The reaction phenol → OPh* + H* (by O-H scission) on a-Al2O3 (7.2 OH/nm²) (simulation cell cross-section 1.11 nm²) was studied in ωB97M-V//r²SCAN+rVV10 (remark: not checked against measurements; one patch of a glass that a learned potential made; the slab has a lower form), where its reaction energy with the products still adsorbed, referenced to the separated reactants equals -1.23 eV. the conversion of adsorbed CH3CO and adsorbed oxygen into adsorbed CH2CO and adsorbed OH on Mo(110) was studied in RPBE//rev-vdW-DF2 (remark: not checked against measurements), where its reaction energy for separately adsorbed reactants and products equals 0.99 eV. Within r²SCAN+rVV10//rev-vdW-DF2, the reaction TiF4* + Si* → TiF3* + SiF* on Si-terminated C54-TiSi2(111) (remark: this method puts whole depositions too far uphill; the surface itself rearranges) is found to have a reaction energy for separately adsorbed reactants and products of -0.29 eV. Within optB88-vdW//rev-vdW-DF2, H atom transfer from adsorbed CH3CH(CH3)O to the Al-terminated Al3Ti(110) surface, leaving CH3C(CH3)O* (remark: not checked against measurements) is found to have a reaction energy for separately adsorbed reactants and products of 0.92 eV. The reaction Ru(chd)(CO)3 → Ru(chd)(CO)2* + CO (Ru(chd)(CO)3 = tricarbonyl(1,3-cyclohexadiene)ruthenium) at a full inhibitor layer of acetic acid (bound by AcOH + OH* → C2H3O2* + H2O; 0.7 per nm²) on methylated amorphous SiO2 (a model of SiOCH), with 2.8 Si-CH3 and 1.4 OH per nm² (1.45 nm² cell) was studied in r²SCAN+rVV10 (remark: not checked against measurements; one patch of a glass that a learned potential made; the slab may have a lower form), where its reaction energy with the products still adsorbed, referenced to the separated reactants equals 0.74 eV and its ΔE_rxn (separated reactants → separated products) equals 0.97 eV. the reaction CCCCC* → CCC* + C2* on Rh(211) was studied in r²SCAN+rVV10//rev-vdW-DF2 (remark: not checked against measurements; the slab's lower magnetic state isn't used), where its reaction energy for separately adsorbed reactants and products equals -0.80 eV. The reaction SiH3* + H* → SiH2* + H2(g) (elimination from an adsorbed fragment; the group's H leaves with the other site's H) at two bonded surface atoms (Ge-SiH3 and Ge-H) on H/Ge(110) surface, H-covered everywhere but the reaction site (periodic surface cell, 1.36 nm²) was studied in RPBE//r²SCAN+rVV10 (remark: not checked against measurements), where its ΔE_rxn (separated products, best site found) equals 1.32 eV. Within r²SCAN+rVV10, the reaction SiPh(OMe)3 → SiPh(OMe)2* + OMe* (SiPh(OMe)3 = trimethoxy(phenyl)silane) on bare copper(111) (simulation cell cross-section 1.48 nm²) (remark: not checked against measurements) is found to have a reaction energy with the products still adsorbed, referenced to the separated reactants of -0.80 eV. The reaction WF6 → WF5* + F* on a-HfO2 (6.7 OH/nm²) (simulation cell cross-section 1.19 nm²) was studied in optB88-vdW//r²SCAN+rVV10 (remark: not checked against measurements; one patch of a glass that a learned potential made; other bonds change too), where its energy change from isolated reactants to adsorbed products, surface annealed equals -1.86 eV. Within RPBE//rev-vdW-DF2, the reaction Si2H6* → SiH3SiH2* + H* on Ni/Si-terminated NiSi(111) precovered with 1.9 acac per nm² (1.54 nm² cell, acac: acetylacetonate) (remark: not checked against measurements) is found to have a reaction energy for separately adsorbed reactants and products of -0.86 eV. Within r²SCAN+rVV10//rev-vdW-DF2, the reaction MoOCl4* + H* → MoOCl3* + HCl* on Si-terminated hexagonal MoSi2(10-11) (remark: this method puts whole depositions too far uphill) is found to have a reaction energy for separately adsorbed reactants and products of 1.09 eV. The reaction SiHCl* → SiCl* + H* (decomposition of an adsorbed fragment; the group's H moves to a surface Ge atom that is bonded to its site) bridging neighbouring atoms of two dimers in one row (Ge and Ge) on otherwise clean 1 ML Ge/Si(001)-(2×1) (periodic surface cell, 2.36 nm²) was studied in RPBE//r²SCAN+rVV10 (remark: not checked against measurements; the initial surface has a lower form), where its ΔEr (product at best site found) equals -0.38 eV. Within r²SCAN+rVV10, the reaction [C4H7O]* + Ru(PhEt)(Et-chd) → [C4H7O]Ru(PhEt)* + Et-chd (Ru(PhEt)(Et-chd) = (1-ethyl-1,4-cyclohexadiene)(ethylbenzene)ruthenium) at a full inhibitor layer of butanal (bound by butanal → C4H7O* + ½ H2; 3.8 per nm²) on bare ruthenium(0001) (simulation cell cross-section 1.57 nm²) (remark: not checked against measurements) is found to have a ΔE_rxn (separated reactants → separated products) of 0.96 eV. the reaction Ti(NH2)CpCl2* → TiCpCl2* + NH2* on N/Ti-terminated TiN(100) was studied in rev-vdW-DF2 (remark: this method puts whole depositions too far uphill), where its reaction energy for separately adsorbed reactants and products equals 0.41 eV. the reaction SiHF2* → SiF2* + H* on W(110) was studied in rev-vdW-DF2 (remark: not checked against measurements), where its reaction energy for separately adsorbed reactants and products equals -0.14 eV. Within HSE06-D3(BJ)//r²SCAN+rVV10, the reaction BuPO3H2 → O2P(OH)Bu* + H* (by O-H scission; BuPO3H2 = butylphosphonic acid) on OH-terminated a-WO3 (4.1 OH/nm²) as a model for tungsten native oxide (simulation cell cross-section 1.46 nm²) (remark: not checked against measurements; one patch of a glass that a learned potential made; the product is barely a minimum) is found to have a reaction energy with the products still adsorbed, referenced to the separated reactants of -1.23 eV. Within HSE06-D3(BJ)//r²SCAN+rVV10, the reaction N-H* + MoCl5 → N-MoCl4* + HCl at a full inhibitor layer of benzenethiol (bound by PhSH + NH2* → C6H5S* + NH3; 3.4 per nm²), less one molecule per cell, on a-Si3N4 with 4.3 NH2/nm² and 4.3 NH/nm² (simulation cell cross-section 1.16 nm²) (remark: not checked against measurements; its edge-sharing tetrahedra may be unusually reactive; one patch of a glass that a learned potential made; the slab has a lower form) is found to have a ΔE_rxn (separated reactants → separated products) of -1.54 eV. the reaction Ni(tmeda)Cl2* → Ni(tmeda)Cl* + Cl* on Ni-terminated δ-Ni2Si(100) (axes b < a < c) (tmeda: tetramethylethylenediamine) was studied in RPBE//rev-vdW-DF2 (remark: this method puts whole depositions too far uphill; may be bound too weakly, as this method favours another spin), where its reaction energy for separately adsorbed reactants and products equals -0.93 eV. Within r²SCAN+rVV10, the reaction Si-CH3 + NH3 → Si-NH2 + CH4 of one molecule with one Si-CH3 bond in amorphous carbon-doped silicon oxide (SiCOH) with a methyl/Si molar ratio of one third (represented by Si30C10O55H30) (lowest of all such bonds tested) (remark: this method missed its lab check on reaction energies; the glass is a bond-switching model) is found to have a reaction energy ΔE (from the isolated molecule and bare glass, byproduct released as gas, negative if favorable) of -0.86 eV. the reaction Ta(N(CH3)2)3(NH2)* → Ta(N(CH3)2)3(NH)* + H* on N-terminated ε-TaN(10-11) was studied in rev-vdW-DF2 (remark: this method puts whole depositions too far uphill), where its reaction energy for separately adsorbed reactants and products equals -1.25 eV. the reaction cyclo[CH2CH2CH2CHCHCH]* → chd* + H* on Al-terminated γ-TiAl(110) (chd: 1,3-cyclohexadiene) was studied in r²SCAN+rVV10//rev-vdW-DF2 (remark: not checked against measurements; the slab's lower magnetic state isn't used), where its reaction energy for separately adsorbed reactants and products equals 0.29 eV. the dissociation of adsorbed CH3CH(CH)NC(CH3)NCH(CH3)CH3 into adsorbed CH3CH(CH)NC(CH3)NCH(CH2)CH3 and H on Co(0001) was studied in rev-vdW-DF2 (remark: not checked against measurements), where its reaction energy for separately adsorbed reactants and products equals -0.06 eV. CH3CCHC(ads) → CH2CCHC(ads) + H(ads) on CoSi2(110) with mixed Co/Si termination was studied in rev-vdW-DF2 (remark: not checked against measurements), where its reaction energy for separately adsorbed reactants and products equals 0.24 eV. the reaction Al(CH3CH(CH2)CH3)2(CH3)* → Al(CH3CH(CH2)CH3)(CH3)* + CH3CH(CH2)CH3* on Al-terminated Al3Ta(110) was studied in r²SCAN+rVV10//rev-vdW-DF2 (remark: this method puts whole depositions too far uphill; a bond is so stretched that an adsorbate may be little more than its pieces), where its reaction energy for separately adsorbed reactants and products equals 0.24 eV.